Computed values

compound; symmetry; system; functional; remark; result
GaClBr → GaCl + Br (gas phase); -; -; PBE0-D3(BJ)//ωB97X-D3(BJ); not checked against measurements; BDE at 0 K 1.61 eV
rearranged form of fluorinated β-Ga2O3(010), with terminal F and bridging F, after replacing 2.9 O per nm² by 2 F each; -; 1.37 nm² supercell; r2SCAN+rVV10; a rebuilt layer, which a real surface needn't reach; "HOMO level of the slab's upper half relative to vacuum -9.28 eV; LUMO level of the upper half of the slab relative to vacuum -5.23 eV"
ordered Hf0.5Zr0.5O2; Pc; C_O–C_O complex, polar orthorhombic phase, Hf and Zr in alternate (001) planes, charge -2, at a 4-fold site of O and a 3-fold site of O, C1 symmetry, local vibrational mode: the 2nd highest of 2, an asymmetric Hf-C-Zr stretch; r2SCAN meta-GGA; "its lab check passed, but had no case like this; may lie within the host's longitudinal optical band"; ¹⁶O → ¹⁸O isotope shift of the harmonic frequency for a nearby O atom -2.3 cm-1
bare Cu(111); -; "C atom (in CO; bonded to O, and to 3 Cu of the surface) of reacted tricarbonyl(1,3-cyclohexadiene)ruthenium (split into C8H8O2Ru (on Cu) and CO (on Cu)), coverage 1.14 per nm²"; PBEsol ΔSCF on r2SCAN+rVV10 geometries; "its lab check passed, but had no case like this; other products may be lower"; C 1s BE (vs. EF, one-point calibration to experiment) 285.77 eV
the gas-phase dissociative ionization e⁻ + MoCl2(OH) → MoCl2⁺ + OH + 2 e⁻; -; -; ωB97M-V//ωB97X-D3(BJ); not checked against measurements; thermochemical threshold Eth(0 K) 12.94 eV
co-substituted orthorhombic HfO2 (space group Pbcn, No. 60) with 6.25% Ta occupancy of the cation sites and 3.12% N occupancy of the anion sites; -; unstressed, disorder represented by a single Hf30Ta2O62N2 quasirandom cell; DFT (PBEsol); not checked against measurements; energy above the polar orthorhombic phase (Pca2_1) 54.6 meV per formula unit
Al2O3 (amorphous, 7.2 surface OH per nm²); -; O atom (bonded to H and C, and to Al of the surface) of intact adsorbed tBuOH, surface concentration Γ = 0.90 nm⁻²; r2SCAN ΔSCF on r2SCAN+rVV10 geometries; "one small patch, and a learned potential made the glass; the surface is metastable, as it has a lower form"; "binding energy Eb of the oxygen 1s level with respect to the vacuum level of the surface without adsorbates (calibrated to one measured line) 539.28 eV; O 1s CLS relative to the substrate component 3.25 eV; initial-state component of the O 1s binding energy shift with respect to the substrate line 2.53 eV; ΔBE_final(O 1s) vs. substrate peak 0.72 eV"
CH3CNHCH3* dissociation to CH3CNHCH2* + H* at the (111) surface of rhodium; -; -; optB88-vdW//rev-vdW-DF2; the same calculation in rev-vdW-DF2 missed its lab check; ETS − EIS, with the adsorbed reactant as initial state 0.96 eV